Computed values

* amorphous oxide of In and Ga in the atomic ratio 2:1, O atom (bonded to 3 In and 1 Ga at 2.03 to 2.65 Å), quenched, defect-free, sample ID 3: HSE06 on r2SCAN geometries (remark: such values missed their lab check; a learned potential made the glass) ¹⁷O quadrupole coupling C_Q (eQV_zz/h) 4.42 MHz